DFT results

Within PBEsol, As-site Pb (Pb_As) in orthorhombic SnPd2SrAs (Cmme, no. 67) (1 in 6) is found to have a ΔE_sub of 0.9 eV.
Within r²SCAN+D3(BJ), Hf-site vanadium in triclinic HfAt4 (P-1, no. 2) (1 in 6) is found to have a ΔE_sub of 2.5 eV.
Within PBEsol, Hf substituting for Au in B11 TiAu (P4/nmm) (1 in 16) is found to have a ΔE_sub of 1.4 eV.
Within TM, Ge-site Ga (Ga_Ge) in tetragonal SnGe2As4 (P-42m, no. 111) (1 in 8) (remark: doubtful: it includes the strain energy of another functional's geometry) is found to have a ΔE_sub of 0.0 eV.
Ti-site Mg (Mg_Ti) (site 2 of 3) in tetragonal Cu3Ti5 (P4/mmm, no. 123) (1 in 20) was studied in r2SCAN, where its ΔE_sub equals 1.0 eV.
Ti-site Sn (Sn_Ti) in tetragonal Ti2Ba3O6 (I4/mmm, no. 139) (1 in 6) was studied in r2SCAN, where its ΔE_sub equals 3.3 eV.
Within r²SCAN+SOC, Ga-site Sn (Sn_Ga) (site 2 of 2) in TiAl3-type Ga3Hf (1 in 27) (remark: doubtful: it includes the strain energy of another functional's geometry) is found to have a ΔE_sub of 0.4 eV.
Within SevenNet-0 (machine-learned potential), Sb-site Mg (Mg_Sb) in monoclinic AgBaSbSe3 (P21/m, no. 11) (1 in 4) is found to have a ΔE_sub of -1.9 eV.
Within PBEsol, In-site Pb (Pb_In) (6-fold site) in trigonal BiIn5Ag2Ni2 (P3m1, no. 156) (1 in 15) is found to have a ΔE_sub of 0.6 eV.
Within HSE06, Pb-site Sb (Sb_Pb) in monoclinic PbMgKCs (Pm, no. 6) (1 in 12) is found to have a ΔE_sub of -1.0 eV.
Within LDA, Cu-site Pt (Pt_Cu) in cubic ZnCuNiTi (F-43m, no. 216) (1 in 8) (remark: doubtful: it includes the strain energy of another functional's geometry) is found to have a ΔE_sub of -1.4 eV.
Within r2SCAN, As substituting for S (site 1 of 2) in Cs2Ni3S4 (P63/mmc) (1 in 16) is found to have a ΔE_sub of 1.5 eV.
Sr substituting for La in LaBiTe (Pnma) (1 in 8) was studied in r²SCAN+SOC (remark: doubtful: it includes the strain energy of another functional's geometry), where its ΔE_sub equals 0.8 eV.
Within r2SCAN, Se substituting for Mg in Mg3N2 (Ia-3) (1 in 24) is found to have a ΔE_sub of 4.7 eV.
N-site C (C_N) (site 4 of 4) in rhombohedral GaIn5N6 (R3, no. 146) (1 in 12) was studied in HSE06 (remark: doubtful: it includes the strain energy of another functional's geometry), where its ΔE_sub equals 3.5 eV.
Fe substituting for Co (site 4 of 4) in TiTaNb2Co8 (P3m1) (1 in 24) was studied in SevenNet-l3i5 (machine-learned potential), where its ΔE_sub equals 0.0 eV.
Within LDA, Bi-site Se (Se_Bi) (site 2 of 2) in rhombohedral barium bismuthate (BaBiO3) (R3, no. 146) (1 in 8) (remark: doubtful: it includes the strain energy of another functional's geometry) is found to have a ΔE_sub of 1.8 eV.
In-site Zn (Zn_In) (site 2 of 3) in monoclinic Ga5In3N8 (Cm, no. 8) (1 in 6) was studied in PBEsol, where its ΔE_sub equals 1.1 eV.
S-site N (N_S) in trigonal SnTaS2Se2 (P-3m1, no. 164) (1 in 8) was studied in PBEsol (remark: doubtful: it includes the strain energy of another functional's geometry), where its ΔE_sub equals 2.0 eV.
Within r²SCAN+D3(BJ), In-site Mg (Mg_In) (site 3 of 4) in triclinic Sn3In4O12 (P1, no. 1) (1 in 8) is found to have a ΔE_sub of 0.1 eV.
Within r²SCAN+rVV10, Se-site Sb (Sb_Se) (site 4 of 5) in monoclinic Sn4HfSe10 (C2/m, no. 12) (1 in 20) (remark: doubtful: it includes the strain energy of another functional's geometry) is found to have a ΔE_sub of 1.8 eV.
Within HSE06, Cd substituting for In (4-fold site) in Sr2Pd2In3 (C2/m) (1 in 12) is found to have a ΔE_sub of 0.3 eV.
Within r2SCAN, N-site Se (Se_N) in trigonal Hf6N2O (P-31m, no. 162) (1 in 6) (remark: doubtful) is found to have a ΔE_sub of 3.2 eV.
Si-site Li (Li_Si) (9-fold site) in trigonal diplatinum silicide (Pt2Si) (P31m, no. 157) (1 in 9) was studied in PET-OMat-S (machine-learned potential), where its ΔE_sub equals 0.8 eV.